Calculated properties

With MACE-MPA-0 (machine-learned potential), we obtain for Zr2Ge in I4/mcm a Hill shear modulus of 74.23 GPa, a Young's modulus (Voigt–Reuss–Hill average) of 183.1 GPa, an elastic stiffness coefficient c$_{11}$ of 202.7 GPa, an elastic stiffness coefficient c$_{12}$ of 71.78 GPa, an elastic stiffness coefficient c$_{13}$ of 73.79 GPa and an elastic stiffness coefficient c$_{33}$ of 186.8 GPa. Calculations on BeCdSSe in Pmc21 with PET-MAD-S 1.6 (machine-learned potential) yield a Hill shear modulus of 29.31 GPa, a Young's modulus (Voigt–Reuss–Hill average) of 76.86 GPa, a Poisson's ratio ν$_{H}$ in the Hill approximation of 0.311, a longitudinal wave velocity of the polycrystalline aggregate of 4.795 km/s, a polycrystalline transverse sound velocity of 2.510 km/s and a Θ$_{D}$ (elastic) of 304.2 K. With GFN1-xTB (tight binding), we obtain for GaAl$_{2}$P$_{2}$As in #119 a Hill shear modulus of 34.95 GPa, a Young's modulus (Voigt–Reuss–Hill average) of 89.57 GPa, an elastic stiffness coefficient c$_{11}$ of 122.8 GPa, an elastic stiffness coefficient c$_{12}$ of 29.81 GPa, an elastic stiffness coefficient c$_{13}$ of 52.72 GPa and an elastic stiffness coefficient c$_{33}$ of 98.48 GPa. With DFT-r2SCAN, we obtain for Ba$_{2}$AuO$_{2}$F in #166 a Hill shear modulus of 11.35 GPa, a Young's modulus (Voigt–Reuss–Hill average) of 31.49 GPa, an elastic stiffness coefficient c$_{11}$ of 84.88 GPa, an elastic stiffness coefficient c$_{12}$ of 57.16 GPa and an elastic stiffness coefficient c$_{13}$ of 42.07 GPa. Calculations on Cs$_{2}$ZnCl$_{4}$F in #123 with SevenNet-l3i5 (machine-learned potential) yield a Hill shear modulus of 7.41 GPa, a Young's modulus (Voigt–Reuss–Hill average) of 18.99 GPa, an elastic stiffness coefficient c$_{11}$ of 19.30 GPa, an elastic stiffness coefficient c$_{12}$ of 8.03 GPa, an elastic stiffness coefficient c$_{13}$ of 12.88 GPa and an elastic stiffness coefficient c$_{33}$ of 30.67 GPa. Calculations on Zn2SnSiSb4 in No. 82 with PET-MAD-S 1.6 (machine-learned potential) yield a Hill shear modulus of 27.10 GPa, a Young's modulus (Voigt–Reuss–Hill average) of 68.66 GPa, an elastic stiffness coefficient c$_{11}$ of 73.21 GPa, an elastic stiffness coefficient c$_{12}$ of 36.31 GPa, an elastic stiffness coefficient c$_{13}$ of 37.13 GPa and an elastic stiffness coefficient c$_{33}$ of 74.66 GPa. Calculations on CdSnAsSb in R3m with PET-OMat-S (machine-learned potential) yield a Hill shear modulus of 15.05 GPa, a Young's modulus (Voigt–Reuss–Hill average) of 39.73 GPa, an elastic stiffness coefficient c$_{11}$ of 70.57 GPa, an elastic stiffness coefficient c$_{12}$ of 32.45 GPa, an elastic stiffness coefficient c$_{13}$ of 17.38 GPa and an elastic stiffness coefficient c$_{33}$ of 59.89 GPa. With DFT-PBEsol, we obtain for In$_{3}$GaP$_{3}$Sb in #25 a Hill shear modulus of 30.72 GPa, a Young's modulus (Voigt–Reuss–Hill average) of 78.96 GPa, a Poisson's ratio ν$_{H}$ in the Hill approximation of 0.285, an estimated Vickers hardness (empirical correlation) of 4.639 GPa, a longitudinal wave velocity of the polycrystalline aggregate of 4.504 km/s and a polycrystalline transverse sound velocity of 2.470 km/s. With PET-OMat-S (machine-learned potential), we obtain for SrErIr$_{4}$ in #216 a Hill shear modulus of 55.65 GPa, a Young's modulus (Voigt–Reuss–Hill average) of 150.6 GPa, an elastic stiffness coefficient c$_{11}$ of 231.0 GPa, an elastic stiffness coefficient c$_{12}$ of 141.4 GPa, an elastic stiffness coefficient c$_{44}$ of 64.35 GPa and a Poisson's ratio ν$_{H}$ in the Hill approximation of 0.353. Calculations on Ba$_{2}$HgO$_{2}$Cl$_{2}$ in #12 with DFT (LDA) yield a Hill shear modulus of 18.18 GPa, a Young's modulus (Voigt–Reuss–Hill average) of 48.83 GPa, a Poisson's ratio ν$_{H}$ in the Hill approximation of 0.343, a longitudinal wave velocity of the polycrystalline aggregate of 3.554 km/s and a polycrystalline transverse sound velocity of 1.739 km/s. With MACE-MPA-0 (machine-learned potential), we obtain for Sr$_{2}$PdPtSb$_{2}$ in #7 a Hill shear modulus of 23.17 GPa, a Young's modulus (Voigt–Reuss–Hill average) of 61.30 GPa, a Poisson's ratio ν$_{H}$ in the Hill approximation of 0.323, a longitudinal wave velocity of the polycrystalline aggregate of 3.504 km/s, a polycrystalline transverse sound velocity of 1.792 km/s and a Θ$_{D}$ (elastic) of 197.7 K. Calculations on SrPbHf$_{2}$O$_{6}$ in #44 with PET-OMAD-S (machine-learned potential) yield a Hill shear modulus of 77.49 GPa, a Young's modulus (Voigt–Reuss–Hill average) of 200.4 GPa, a Poisson's ratio ν$_{H}$ in the Hill approximation of 0.293, a longitudinal wave velocity of the polycrystalline aggregate of 5.376 km/s, a polycrystalline transverse sound velocity of 2.909 km/s and a Θ$_{D}$ (elastic) of 405.3 K. Calculations on TlCu3O2 in P2 with MACE-MPA-0+D3(BJ) (machine-learned potential) yield a Hill shear modulus of 5.49 GPa, a Young's modulus (Voigt–Reuss–Hill average) of 15.88 GPa, a Poisson's ratio ν$_{H}$ in the Hill approximation of 0.445, a longitudinal wave velocity of the polycrystalline aggregate of 2.726 km/s, a polycrystalline transverse sound velocity of 0.856 km/s and a Θ$_{D}$ (elastic) of 115.7 K. With PET-MAD-S 1.6+D3(BJ) (machine-learned potential), we obtain for Hg$_{4}$At$_{3}$Br$_{5}$ in #8 a Hill shear modulus of 5.26 GPa, a Young's modulus (Voigt–Reuss–Hill average) of 13.50 GPa, a highest Γ-point phonon frequency of the simulation cell of 229.8 cm⁻¹, an E$_{mix}$ (ref. HgAt$_{2}$ and HgBr$_{2}$, both Cmc21) of 15.85 meV atom⁻¹ and a Poisson's ratio ν$_{H}$ in the Hill approximation of 0.284. With DFT-PBEsol, we obtain for SrPbAlTaO6 in F-43m a Hill shear modulus of 105.7 GPa, a Young's modulus (Voigt–Reuss–Hill average) of 266.6 GPa, a highest Γ-point phonon frequency of the simulation cell of 841.6 cm⁻¹, a Poisson's ratio ν$_{H}$ in the Hill approximation of 0.261, a longitudinal wave velocity of the polycrystalline aggregate of 6.253 km/s and a polycrystalline transverse sound velocity of 3.554 km/s. Calculations on CsLiZnO$_{2}$ in #119 with DFT-PBEsol yield a Hill shear modulus of 27.87 GPa, a Young's modulus (Voigt–Reuss–Hill average) of 71.66 GPa, an elastic stiffness coefficient c$_{11}$ of 139.6 GPa, an elastic stiffness coefficient c$_{12}$ of 20.11 GPa and an elastic stiffness coefficient c$_{13}$ of 26.63 GPa.